compound & symmetry & functional & remark & formation energy from the elements [eV atom⁻¹] \\
\hline
tetragonal PbSnHgS3 & I4mm & GGA-PBEsol & - & -0.3 \\
monoclinic Sn2Pb3Si3 & Pm & PET-OMat-S (machine-learned potential) & doubtful: it relaxed to a cell whose proportions differ from the given one's by over 8% & 0.3 \\
orthorhombic Ba2SrHfTi2O9 & Cmmm & GGA-PBE & - & -3.1 \\
orthorhombic PrCrB4 & Pbam & GGA-PBE & - & -0.5 \\